Calculated properties

Task: estimate the DFT-r2SCAN result for KSiBO₄ (space group P312).
Answer: computed bandgap 5.79 eV

Task: estimate the DFT-HSE06 result for BaHf(BO₃)₂ (space group R3̄).
Answer: computed bandgap 6.59 eV

Q: What does DFT-HSE06 give for CuGaSiTe₄ (space group I4̄)?
A: The computed bandgap is 1.56 eV.

Task: estimate the DFT-HSE06 result for CaAlGeH (space group R3̄m).
Answer: computed bandgap 0.58 eV